r²SCAN gives Au<sub>2</sub>C<sub>3</sub>N<sub>3</sub>Sc<sub>8</sub> (space group P-3m1) a states at the Fermi level per eV per atom of its element (Sc 3d) of 0.55, a states at the Fermi level per eV per atom of its element (Au 5d) of 0.061, a states at the Fermi level per eV per atom of its element (C 2p) of 0.52 and a states at the Fermi level per eV per atom of its element (N 2p) of 0.048.

r²SCAN predicts that Ag<sub>4</sub>Ge<sub>2</sub>Sr<sub>3</sub> (space group C2/m) has a states at the Fermi level per eV per atom of its element (Sr 4d) of 0.38, a states at the Fermi level per eV per atom of its element (Ag 4d) of 0.070, a states at the Fermi level per eV per atom of its element (Ge 4s) of 0.022 and a states at the Fermi level per eV per atom of its element (Ge 4p) of 1.06.

r²SCAN gives P<sub>3</sub>Pt<sub>7</sub>Sr<sub>2</sub>Zn (space group I-4m2) a states at the Fermi level per eV per atom of its element (Sr 4d) of 0.18, a states at the Fermi level per eV per atom of its element (Pt 5d) of 0.40, a states at the Fermi level per eV per atom of its element (Zn 3d) of 0.006 and a states at the Fermi level per eV per atom of its element (P 3p) of 0.44.

r²SCAN gives Fe<sub>2</sub>TaTi (space group P4/mmm) a states at the Fermi level per eV per atom of its element (Ti 3d) of 0.35, a states at the Fermi level per eV per atom of its element (Ta 5d) of 0.48 and a states at the Fermi level per eV per atom of its element (Fe 3d) of 0.46.

r²SCAN predicts that Ge<sub>2</sub>IrRh (space group Pmn2<sub>1</sub>) has a states at the Fermi level per eV per atom of its element (Rh 4d) of 0.54, a states at the Fermi level per eV per atom of its element (Ir 5d) of 0.56, a states at the Fermi level per eV per atom of its element (Ge 4s) of 0.056 and a states at the Fermi level per eV per atom of its element (Ge 4p) of 0.31.

r²SCAN gives FeGa<sub>3</sub>Sc<sub>8</sub> (space group P6<sub>3</sub>mc) a states at the Fermi level per eV per atom of its element (Sc 3d) of 0.70, a states at the Fermi level per eV per atom of its element (Fe 3d) of 0.50, a states at the Fermi level per eV per atom of its element (Ga 4s) of 0.012 and a states at the Fermi level per eV per atom of its element (Ga 4p) of 0.22.

r²SCAN gives Fe<sub>4</sub>LaSn<sub>6</sub> (space group I-42m) a states at the Fermi level per eV per atom of its element (La 5d) of 0.37, a states at the Fermi level per eV per atom of its element (La 4f) of 0.11, a states at the Fermi level per eV per atom of its element (Fe 3d) of 0.46, a states at the Fermi level per eV per atom of its element (Sn 5s) of 0.046 and a states at the Fermi level per eV per atom of its element (Sn 5p) of 0.26.

r²SCAN predicts that Au<sub>3</sub>CaLa (space group Cmcm) has a states at the Fermi level per eV per atom of its element (Ca 3d) of 0.49, a states at the Fermi level per eV per atom of its element (La 5d) of 1.27, a states at the Fermi level per eV per atom of its element (La 4f) of 0.15 and a states at the Fermi level per eV per atom of its element (Au 5d) of 0.054.